Simulation summary

vitreous Hf<sub>2</sub>Si<sub>2</sub>O<sub>5</sub>N<sub>2</sub>, reaction Si-O + H2 → Si-H + H-O of one molecule with one Si-O bond, for one representative 1.63 Å Si–O bond, attacked Si coordinated by 1 O and 3 N, leaving O by 2 Si, Si–O–Si angle 132° / r²SCAN+rVV10 (remark: a learned potential made the glass; the attacked bond doesn't fully break) / computed gap of the cell at Γ (in the product) 2.91 eV
vitreous GeSe<sub>2</sub>, reaction Se-Se + HBr → Se-Br + H-Se of one molecule with one Se-Se bond, single bond picked as typical, 2.34 Å, attacked Se with Se/Ge neighbour counts 1/1, leaving Se with Se/Ge counts 1/1, angle 102° to the bond / PBE0-D3(BJ) on r²SCAN+rVV10 geometries (remark: a learned potential made the glass; the attacked bond doesn't fully break) / computed gap of the cell at Γ (in the product) 1.93 eV
amorphous SiBCN with 8% H (modelled as Si28B24N54C8H10), reaction Si-N + CH3OH → Si-OCH3 + H-N of one molecule with one Si-N bond, at one 1.75 Å bond picked as typical, with the attacked Si bonded to 4 N, and the leaving N to 3 Si at angles of 99° and 125° to the bond / PBE0-D3(BJ) on r²SCAN+rVV10 geometries (remark: the glass is a bond-switching model; this glass's gap and easiest reactions may be those of defects; the attacked bond doesn't fully break) / computed gap of the cell at Γ (at the transition state) 3.77 eV / computed gap of the cell at Γ (in the product) 3.78 eV
Si<sub>32</sub>C<sub>16</sub>O<sub>48</sub>H<sub>32</sub> model of organosilicate glass (SiCOH) in which one bridge in four is CH<sub>2</sub>, reaction Si-C + CH3OH → Si-OCH3 + H-C of one molecule with one Si-C bond, for one representative 1.86 Å Si–C bond, attacked Si coordinated by 2 O and 2 C, leaving C by 2 H and 2 Si, at 108°, 110° and 118° to the breaking bond / r²SCAN+rVV10 (remark: the glass is a bond-switching model) / computed gap of the cell at Γ (before the molecule comes) 5.35 eV / computed gap of the cell at Γ (with the molecule beside it, before it reacts) 5.34 eV / computed gap of the cell at Γ (at the transition state) 4.87 eV / computed gap of the cell at Γ (in the product) 5.36 eV